Simulation summary

- α-cristobalite SiO<sub>2</sub>(101) slab bearing 4.9 single silanols (≡Si-OH) per square nanometer of surface, band of the Hf-O stretch of OH bonded to Hf (mixed with the motion of the slab's own bonds; the higher in wavenumber of 2 such; one mode per cell) at the reacting site after the step Hf-O-H* + SiH(NMe2)3 → Hf-O-SiH(NMe2)2* + HNMe2 (earlier: HfCl4 binds at O-H and loses Cl as HCl, then H2O replaces the grafted group's Cl with OH, releasing HCl (three times)), cell area 1.6 nm²: rev-vdW-DF2 (remark: the product may have lower forms) average length of the bonds undergoing the stretching vibration 1.942 angstrom